We ran transition-state theory on optB88-vdW//r2SCAN+rVV10 on the reaction O-H* + CoCp(CO)2 → O-Co(CO)2* + CpH (CoCp(CO)2 = dicarbonyl(cyclopentadienyl)cobalt) on methylated amorphous SiO2 (a model of SiOCH), with 2.8 Si-CH3 and 1.4 OH per nm² (1.45 nm² cell, gas at 10 Pa) (remark: r2SCAN+rVV10 missed its lab check on sticking probabilities; one patch of a glass that a learned potential made; the slab may have a lower form) and found that its Arrhenius activation energy for reaction from the adsorbed state (250 °C) is 1.60 eV, its decadic logarithm of the rate coefficient in s⁻¹ for reaction out of the adsorbed state at 250 °C is -2.8, its base-10 logarithm of the reverse rate coefficient in s⁻¹ at 250 °C is 10.1 and its log10 of the reactive uptake coefficient at 250 °C is -12.6.
We ran transition-state theory on HSE06-D3(BJ)//r2SCAN+rVV10 on the reaction [C6H5S]* + HfCp(NMe2)3 → NMe2* + [C6H5S]Hf(C5H5)(NMe2)2 (HfCp(NMe2)3 = (cyclopentadienyl)tris(dimethylamido)hafnium) at a full inhibitor layer of benzenethiol (bound by PhSH + NH2* → C6H5S* + NH3; 3.4 per nm²) on amorphous Si3N4 with 4.3×10¹⁴ cm⁻² NH2 and 4.3×10¹⁴ cm⁻² NH (A = 1.16 nm², P = 10 Pa) (remark: not checked against measurements; from a constrained structure, not a true saddle; its edge-sharing tetrahedra may be unusually reactive; one patch of a glass that a learned potential made; the slab has a lower form; with estimated vibrations) and found that its Arrhenius activation energy for reaction from the adsorbed state (250 °C) is 5.81 eV, its decadic logarithm of the rate coefficient in s⁻¹ for reaction out of the adsorbed state at 250 °C is -44.9 and its log10 of the reactive uptake coefficient at 250 °C is -57.6.